Computed values

compound	symmetry	theory	remark	result
Sr2AgGa3Sn4	P-4m2, no. 115	r2SCAN	-	N(EF) 0.28 per eV per atom
Na2CeYS4	P2/m, no. 10	r2SCAN	-	cerium 5d occupation number per atom 1.8; cerium 4f occupation number per atom 1.2; DOS-weighted average of E − E_VBM over occupied Ce 4f states -0.36 eV; yttrium 4d occupation number per atom 1.7; sulfur 3p occupation number per atom 4.9; DOS-weighted average of E − E_VBM over occupied S 3p states -3.33 eV
Rb2ThSnTe4	P2/m, no. 10	r2SCAN+rVV10 shifted to the HSE06 gap	-	principal refractive index at 589 nm (axis nearly normal to the ab plane) 2.80; refractive index at 589 nm for light polarized along b 3.64; refractive index for 589 nm light polarised at an angle of 3° to the a-axis 3.90
La5InTe4	I4/m, no. 87	r2SCAN+rVV10	-	lanthanum 5d occupation number per atom 2.1; mean energy of the filled lanthanum 5d states measured from the Fermi level -2.66 eV; lanthanum 4f occupation number per atom 0.2; mean energy of the filled lanthanum 4f states measured from the Fermi level -2.01 eV; indium 5s occupation number per atom 1.2; mean energy of the filled indium 5s states measured from the Fermi level -5.12 eV
Y11Fe4In9	Cmmm, no. 65	r2SCAN	-	closest Y–Fe contact distance 2.85 Å; closest Fe–In contact distance 2.98 Å; closest Y–In contact distance 3.14 Å
Cu2AuSn	Ama2	r2SCAN	-	copper 3d occupation number per atom 9.8; mean energy of the filled copper 3d states measured from the Fermi level -3.00 eV; gold 5d occupation number per atom 9.7; mean energy of the filled gold 5d states measured from the Fermi level -5.33 eV; tin 5s occupation number per atom 1.6; mean energy of the filled tin 5s states measured from the Fermi level -7.79 eV
Fr2Hg2F7	C2/m, no. 12	r2SCAN	-	daylight transmission at 10 nm thickness 95 %; width of the photon-energy range with hyperbolic dispersion 1.50 eV; mean interband ε″ (800–2500 nm) 0.50
Pa2SnS6	C2/c, no. 15	r2SCAN+rVV10	-	protactinium 6d occupation number per atom 2.7; protactinium 5f occupation number per atom 1.6; DOS-weighted average of E − E_VBM over occupied Pa 5f states -1.41 eV; tin 5s occupation number per atom 1.9; DOS-weighted average of E − E_VBM over occupied Sn 5s states -4.84 eV; tin 5p occupation number per atom 1.5
CsRbSe5	Cm, no. 8	r2SCAN+rVV10 shifted to the HSE06 gap	-	refractive index at 589 nm nearly parallel to a* 2.96; refractive index at 589 nm for light polarized along b 4.15; refractive index n for 589 nm light polarised at 7° to the c axis 4.19
Sc3Si	Pnma, no. 62	r2SCAN	metallic, and in good metals electrons carry most of the heat	ratio of bulk modulus to shear modulus 1.64; longitudinal elastic wave velocity (vl) 6.66 km/s; vt 3.86 km/s; average speed of sound 4.29 km/s; Debye temp. 456 K; lower limit of lattice thermal conductivity 1.0 W/(m·K)
K3TaS4	Pnma	r2SCAN+rVV10	-	hole mass along the b-axis 1.8 m_e; hole effective mass along a 2.2 m_e; c-axis hole mass mh,c 4.7 m_e
Ta4WMo3	Pmmm, no. 47	r2SCAN	-	imaginary part of the interband dielectric function at 3 eV 19; imaginary part of the interband dielectric function at 5 eV 19